Calculated properties

[PET-MAD-S 1.6 (machine-learned potential)] YGaN2 (space group P-4m2): lowest ω_opt(Γ) (< 0 if imaginary) = 177.1 cm^-1, isotropic average of the lattice thermal conductivity tensor at 300 K = 30.22 W m⁻¹ K⁻¹, lattice thermal conductivity perpendicular to the c axis at 300 K = 35.07 W m⁻¹ K⁻¹, phonon thermal conductivity along the c-axis at 300 K = 20.51 W m⁻¹ K⁻¹, mean phonon thermal conductivity κ_ph at 300 K, excluding phonon-isotope scattering = 30.54 W m⁻¹ K⁻¹
[DFT-PBEsol] HfMo3N4 (space group P-6m2): lowest ω_opt(Γ) (< 0 if imaginary) = 80.26 cm^-1, phonon-limited basal-plane resistivity at 300 K = 44.49 μΩ·cm, ρ_c (phonon-limited, 300 K) = 525.5 μΩ·cm, λ_ep = 1.215, mean free path l_e of conduction electrons at 300 K = 2.562 nm